Computed values

The reaction Zn (adatom) + In (top layer) → Zn (top layer) + In (adatom) (an adatom's exchange into the top layer) on clean (11$\bar{2}$0)-oriented InN surface (lateral cell area of 1.40 nm²) was studied in transition-state theory on r2SCAN+rVV10 (remark: not checked against measurements), where its log10 of the rate constant in s⁻¹ at 400 °C equals 3.6, its log10 of the rate constant in s⁻¹ at 550 °C equals 5.3 and its log10 of the rate constant in s⁻¹ at 700 °C equals 6.4.

Within transition-state theory on HSE06-D3(BJ)//r2SCAN+rVV10, the reaction Br* + H* → HBr(g) (recombinative desorption) at two bonded surface atoms (Ge-Br and Ge-H) on hydrogen-passivated silicon (110) surface outside the reaction site (lateral cell area of 1.25 nm²) (remark: r2SCAN+rVV10 missed its lab check on barriers; the products lie above the transition state) is found to have a log10 of the rate constant in s⁻¹ at 400 °C of -1.8, a log10 of the rate constant in s⁻¹ at 600 °C of 1.7, a log10 of the rate constant in s⁻¹ at 800 °C of 3.9 and a log10 of the rate constant in s⁻¹ at 1000 °C of 5.4.

Within transition-state theory on HSE06-D3(BJ)//r2SCAN+rVV10, the reaction Cl* + H* → HCl(g) (recombinative desorption) with one atom from each of two neighbouring top atoms that aren't dimerised (GeH-Cl and GeH-H) on otherwise H-covered Ge(001)-2×1 (2.56 nm² cell) (remark: r2SCAN+rVV10 missed its lab check on barriers; a lower path may exist) is found to have a log10 of the rate constant in s⁻¹ at 300 °C of -3.7, a log10 of the rate constant in s⁻¹ at 400 °C of -1.2 and a log10 of the rate constant in s⁻¹ at 500 °C of 0.7.

The etch step *PtCl + *Cl → PtCl2(g) (the Pt is an adatom, and takes Cl from the terrace) on Pt(111) with 5.6 Cl per nm² on its terrace (1.07 nm² cell) was studied in transition-state theory on rev-vdW-DF2//r2SCAN+rVV10 (remark: not checked against measurements; its electronic state is in doubt; the products lie above the transition state; the saddle may be that of another motion), where its log10 of the rate constant for crossing the barrier (in s⁻¹) at 25 °C equals 11.2, its log10 of the rate constant for crossing the barrier (in s⁻¹) at 250 °C equals 11.8 and its log10 of the rate constant for crossing the barrier (in s⁻¹) at 600 °C equals 12.1.

The reaction AsH3(g) → AsH2* + H* (dissociative adsorption) at the two atoms of one dimer (bare Si and bare Si) on clean Si$_{0.75}$Ge$_{0.25}$(001) 2x1 (lateral cell area of 2.41 nm²) was studied in transition-state theory on r2SCAN+rVV10 (remark: this method missed its lab check on barriers; one random arrangement of the alloy), where its log10 of the surface reaction rate constant in s⁻¹, starting from the adsorbed state, at 1000 °C equals 10.4.

The reaction SiCl2(g) + H* → SiHCl2* (insertion in a surface bond) at a surface Si atom on Si(001)-(2×1)-H surface, one C atom located just below the surface reaction site (lateral cell area of 2.36 nm²) was studied in transition-state theory on r2SCAN+rVV10 (remark: not checked against measurements), where its log10 of the surface reaction rate constant in s⁻¹, starting from the adsorbed state, at 800 °C equals 10.4 and its log10 of the surface reaction rate constant in s⁻¹, starting from the adsorbed state, at 1000 °C equals 10.7.

Within transition-state theory on r2SCAN+rVV10, the etch step CCl4(g) → CCl3 (on 1 Ru) + Cl (on 1 Ru), where the CCl3 is held only through its Cl, with no bond from its C to the surface (CCl4 breaking its C-Cl bond) on unpassivated RuAl(110) surface (A = 1.00 nm² per surface cell) (remark: not checked against measurements; r2SCAN+rVV10's magnetism here may be an artefact) is found to have a log10 of the surface reaction rate constant in s⁻¹ at 25 °C, from the adsorbed state of 10.6 and a log10 of the surface reaction rate constant in s⁻¹ at 250 °C, from the adsorbed state of 11.8.

The etch step (*N)3Si(NH2) + HF(g) + HF(g) → (*N)2SiF(NH2) + *NH + HF(g) (HF breaking the Si-N back bond, with a second HF as the proton's relay) on amorphous Si3N4 with 4.3 NH2 and 4.3 NH per nm² (reactant-state bonds at one Si centre: r(Si–N) = 1.73/1.73/1.79/1.79 Å, cell area = 1.16 nm²) was studied in transition-state theory on r2SCAN+rVV10 (remark: this method missed its lab check on barriers; a higher saddle may lie on the way; its edge-sharing tetrahedra may be unusually reactive; one patch of a glass that a learned potential made; one site of one small amorphous model; the saddle may be that of another motion; the surface is metastable, as it has a lower form), where its log10 of the surface reaction rate constant in s⁻¹ at 25 °C, from the adsorbed state equals 0.3, its log10 of the surface reaction rate constant in s⁻¹ at 250 °C, from the adsorbed state equals 5.5 and its log10 of the surface reaction rate constant in s⁻¹ at 600 °C, from the adsorbed state equals 8.3.

Within transition-state theory on RPBE//r2SCAN+rVV10, the etch step *MoO2 + *F → MoO2F(g) (the Mo is an adatom, and takes F from the terrace) on Mo(110) with 0.9 F per nm² on its terrace (1.12 nm² cell) (remark: not checked against measurements; the products lie above the transition state) is found to have a log10 of the rate constant for crossing the barrier (in s⁻¹) at 25 °C of 5.8, a log10 of the rate constant for crossing the barrier (in s⁻¹) at 250 °C of 8.8 and a log10 of the rate constant for crossing the barrier (in s⁻¹) at 600 °C of 10.4.

Within transition-state theory on ωB97M-V//r2SCAN+rVV10, the reaction PH3(g) → PH2* + H* (dissociative adsorption) at neighbouring atoms of two dimers in one row (bare Si and bare Si) on otherwise H-covered Si(001)-2×1 (2.36 nm² cell) (remark: r2SCAN+rVV10 missed its lab check on barriers) is found to have a log10 of the surface reaction rate constant in s⁻¹, starting from the adsorbed state, at 400 °C of 10.6, a log10 of the surface reaction rate constant in s⁻¹, starting from the adsorbed state, at 600 °C of 10.9, a log10 of the surface reaction rate constant in s⁻¹, starting from the adsorbed state, at 800 °C of 11.2 and a log10 of the surface reaction rate constant in s⁻¹, starting from the adsorbed state, at 1000 °C of 11.3.

Within transition-state theory on HSE06-D3(BJ)//r2SCAN+rVV10, the etch step (*O)2Si(CH3)2 + HF(g) + H2O(g) → (*O)2SiF(CH3) + CH4(g) + H2O(g) (HF replacing CH3, with H2O as the proton's relay) on a-SiO$_2$ (4.1 Si-CH$_3$/nm²) (at the Si atom initially bonded to two O (1.64, 1.65 Å) and two C (1.84, 1.85 Å), 1.85 Å bond cleaved, 1.45 nm² surface cell) (remark: r2SCAN+rVV10 missed its lab check on barriers; may include the release of crowding strain; one patch of a glass that a learned potential made; one site of one small amorphous model) is found to have a log10 k (k in s⁻¹, reaction from the adsorbed state, 25 °C) of -25.3, a log10 k (k in s⁻¹, reaction from the adsorbed state, 250 °C) of -10.0 and a log10 k (k in s⁻¹, reaction from the adsorbed state, 600 °C) of -1.9.

The reaction NH2* + aniline → NHPh* + NH3 (surface group's replacement) on amorphous Si2N2O with 1.7 NH2, 3.4 OH and 3.4 NH per nm² (lateral cell size 1.18 nm²) was studied in transition-state theory on r2SCAN+rVV10 (remark: not checked against measurements; a higher saddle may lie on the way; its edge-sharing tetrahedra may be unusually reactive; one patch of a glass that a learned potential made), where its base-10 logarithm of the forward reaction rate constant (s⁻¹) from the adsorbed complex at 100 °C equals -8.7, its base-10 logarithm of the forward reaction rate constant (s⁻¹) from the adsorbed complex at 200 °C equals -4.4, its base-10 logarithm of the forward reaction rate constant (s⁻¹) from the adsorbed complex at 300 °C equals -1.6 and its base-10 logarithm of the forward reaction rate constant (s⁻¹) from the adsorbed complex at 400 °C equals 0.3.

Within transition-state theory on ωB97M-V//r2SCAN+rVV10, the reaction O-H* + O-AlMe2* → (O)2AlMe* + CH4 (later ligand exchange; following O-H* + AlMe3 → O-AlMe2* + CH4; the grafted Al is bonded to one O and one OH of the surface) on a-InGaZnO$_4$ with 6.9 OH/nm² (lateral cell area of 1.16 nm²) (remark: r2SCAN+rVV10 missed its lab check on barriers; one patch of a glass that a learned potential made) is found to have a log10 of the rate constant in s⁻¹ at 100 °C of -2.6, a log10 of the rate constant in s⁻¹ at 200 °C of 0.4, a log10 of the rate constant in s⁻¹ at 300 °C of 2.3 and a log10 of the rate constant in s⁻¹ at 400 °C of 3.6.

Within transition-state theory on rev-vdW-DF2//r2SCAN+rVV10, the reaction Si2H6(g) → Si2H5* + H* (dissociative adsorption) at the two atoms of one dimer (bare Si and bare Si) on clean Si(001)-2×1 with a single Ga atom immediately beneath the site (lateral cell area of 2.36 nm²) (remark: r2SCAN+rVV10 missed its lab check on barriers) is found to have a log10 of the surface reaction rate constant in s⁻¹, starting from the adsorbed state, at 800 °C of 11.3 and a log10 of the surface reaction rate constant in s⁻¹, starting from the adsorbed state, at 1000 °C of 11.4.

The reaction O-Hf(NEtMe)3* + H2O → O-Hf(NEtMe)2(OH)* + HNEtMe (co-reactant's ligand exchange; following O-H* + Hf(NEtMe)4 → O-Hf(NEtMe)3* + HNEtMe; the grafted Hf is bonded to one O and one OH of the surface) on hydroxylated hexagonal-phase La$_2$O$_3$ (0001) (OH coverage = 10.0 nm⁻²) (lateral cell area of 1.20 nm²) was studied in transition-state theory on ωB97M-V//r2SCAN+rVV10 (remark: r2SCAN+rVV10 missed its lab check on barriers; the barrier may be largely the molecule's release from another site), where its log10 of the surface reaction rate constant in s⁻¹, starting from the adsorbed state, at 100 °C equals 9.7, its log10 of the surface reaction rate constant in s⁻¹, starting from the adsorbed state, at 200 °C equals 10.4, its log10 of the surface reaction rate constant in s⁻¹, starting from the adsorbed state, at 300 °C equals 10.8 and its log10 of the surface reaction rate constant in s⁻¹, starting from the adsorbed state, at 400 °C equals 11.1.

Within transition-state theory on rev-vdW-DF2//r2SCAN+rVV10, the etch step *NbBr2 + *Br → NbBr3(g) (the Nb is an adatom, and takes Br from the terrace) on Nb(110) with 3.3 Br per nm² on its terrace (1.23 nm² cell) (remark: not checked against measurements; the products lie above the transition state) is found to have a log10 of the rate constant for crossing the barrier (in s⁻¹) at 25 °C of 6.2, a log10 of the rate constant for crossing the barrier (in s⁻¹) at 250 °C of 9.1 and a log10 of the rate constant for crossing the barrier (in s⁻¹) at 600 °C of 10.7.

The reaction H* + H* → H2(g) (recombinative desorption) at neighbouring atoms of two dimers in one row (Ge-H and Ge-H) on H-passivated Ge$_{0.875}$Sn$_{0.125}$(001)-(2×1) strained to the Ge lattice constant (−1.9%) (lateral cell area of 2.56 nm²) was studied in transition-state theory on HSE06-D3(BJ)//r2SCAN+rVV10 (remark: r2SCAN+rVV10 missed its lab check on barriers; one random arrangement of the alloy), where its log10 of the rate constant in s⁻¹ at 300 °C equals 0.2, its log10 of the rate constant in s⁻¹ at 400 °C equals 2.1 and its log10 of the rate constant in s⁻¹ at 500 °C equals 3.6.

Within transition-state theory on HSE06-D3(BJ)//r2SCAN+rVV10, the reaction Hf(NMe2)4 → Hf(NMe2)3* + NMe2* (dissociative adsorption) on pristine anatase TiO$_2$(101) (lateral cell area of 1.16 nm²) (remark: r2SCAN+rVV10 missed its lab check on barriers; a higher saddle may lie on the way; a lower path may exist; crowded by its periodic images) is found to have a log10 of the surface reaction rate constant in s⁻¹, starting from the adsorbed state, at 100 °C of 2.1, a log10 of the surface reaction rate constant in s⁻¹, starting from the adsorbed state, at 200 °C of 4.4, a log10 of the surface reaction rate constant in s⁻¹, starting from the adsorbed state, at 300 °C of 5.9 and a log10 of the surface reaction rate constant in s⁻¹, starting from the adsorbed state, at 400 °C of 6.9.

Within transition-state theory on HSE06-D3(BJ)//r2SCAN+rVV10, the reaction O-H* + TiCl4 → O-TiCl3* + HCl (first ligand exchange) on hydroxylated monoclinic HfO$_2$($\bar{1}$11) with 2.3 terminal and 2.3 bridging OH/nm² (lateral cell area of 1.31 nm²) (remark: r2SCAN+rVV10 missed its lab check on barriers; a lower path may exist) is found to have a log10 of the surface reaction rate constant in s⁻¹, starting from the adsorbed state, at 100 °C of 7.9, a log10 of the surface reaction rate constant in s⁻¹, starting from the adsorbed state, at 200 °C of 8.8, a log10 of the surface reaction rate constant in s⁻¹, starting from the adsorbed state, at 300 °C of 9.3 and a log10 of the surface reaction rate constant in s⁻¹, starting from the adsorbed state, at 400 °C of 9.7.

The ligand transfer F* + TiCl4 → Cl* + TiFCl3, which hands Cl to a top Al atom (originally bonded to 4 F and 2 O) on non-crystalline AlOF (A = 1.39 nm² per surface cell) was studied in transition-state theory on HSE06-D3(BJ)//r2SCAN+rVV10 (remark: r2SCAN+rVV10 missed its lab check on barriers; a higher saddle may lie on the way; a lower path may exist; one site of one small amorphous model; the barrier may be largely the molecule's release from another site; the products lie above the transition state; the starting site has a lower form), where its log10 of the surface reaction rate constant in s⁻¹ at 150 °C, from the adsorbed state equals -8.6, its log10 of the surface reaction rate constant in s⁻¹ at 250 °C, from the adsorbed state equals -4.7 and its log10 of the surface reaction rate constant in s⁻¹ at 350 °C, from the adsorbed state equals -2.0.

The ligand transfer O* + NbF5 → O-NbF4* + F*, which hands F to a top Cu atom (originally bonded to 1 O) on bare Cu2O(111) (1.24 nm² cell) was studied in transition-state theory on rev-vdW-DF2//r2SCAN+rVV10 (remark: not checked against measurements; a higher saddle may lie on the way; a ligand has nearly transferred in the adsorbed state; a lower path may exist; a spin crossing wasn't calculated; a surface atom is also pulled from its site; an electron probably moves on adsorption; its electronic state is in doubt; much of the barrier may be the way back from a partly reacted state; other bonds change too; the surface has already gained unpaired spins), where its log10 of the surface reaction rate constant in s⁻¹ at 150 °C, from the adsorbed state equals 4.9, its log10 of the surface reaction rate constant in s⁻¹ at 250 °C, from the adsorbed state equals 6.6 and its log10 of the surface reaction rate constant in s⁻¹ at 350 °C, from the adsorbed state equals 7.8.

The reaction Sn (second layer) + Si (top layer) → Sn (top layer) + Si (second layer) (direct exchange between the top two layers; the two bonded atoms swap places directly, with no adatom or vacancy to help) on Cl/Si(001)-(2×1) (lateral cell area of 2.36 nm²) was studied in transition-state theory on r2SCAN+rVV10 (remark: not checked against measurements), where its log10 of the rate constant in s⁻¹ at 400 °C equals -8.4, its log10 of the rate constant in s⁻¹ at 600 °C equals -3.4, its log10 of the rate constant in s⁻¹ at 800 °C equals -0.3 and its log10 of the rate constant in s⁻¹ at 1000 °C equals 1.9.

Within transition-state theory on rev-vdW-DF2//r2SCAN+rVV10, the reaction Zn (adatom) + In (top layer) → Zn (top layer) + In (adatom) (an adatom's exchange into the top layer) on clean InAs(110) (1.57 nm² cell) (remark: not checked against measurements) is found to have a log10 of the rate constant in s⁻¹ at 400 °C of 6.0, a log10 of the rate constant in s⁻¹ at 550 °C of 7.2 and a log10 of the rate constant in s⁻¹ at 700 °C of 8.0.

The reaction HfCl4 → HfCl3* + Cl* (dissociative adsorption) on (0001)-oriented Ru surface carrying 25% of a monolayer of O in hcp hollows with 2×2 ordering (lateral cell area of 1.01 nm²) was studied in transition-state theory on r2SCAN+rVV10 (remark: this method missed its lab check on barriers), where its log10 of the surface reaction rate constant in s⁻¹, starting from the adsorbed state, at 100 °C equals 7.7, its log10 of the surface reaction rate constant in s⁻¹, starting from the adsorbed state, at 200 °C equals 8.7, its log10 of the surface reaction rate constant in s⁻¹, starting from the adsorbed state, at 300 °C equals 9.4 and its log10 of the surface reaction rate constant in s⁻¹, starting from the adsorbed state, at 400 °C equals 9.9.

Within transition-state theory on r2SCAN+rVV10, the ligand transfer F* + AlCl(CH3)2 → Cl* + AlF(CH3)2, which hands Cl to a top Al atom (originally bonded to 6 F) on sixfold-coordinated site on the α-AlF$_3$ (01$\bar{1}$2) surface (A = 1.92 nm² per surface cell) (remark: this method missed its lab check on barriers; a higher saddle may lie on the way; a lower path may exist; the products lie above the transition state) is found to have a log10 of the surface reaction rate constant in s⁻¹ at 150 °C, from the adsorbed state of -2.8, a log10 of the surface reaction rate constant in s⁻¹ at 250 °C, from the adsorbed state of 0.1 and a log10 of the surface reaction rate constant in s⁻¹ at 350 °C, from the adsorbed state of 2.1.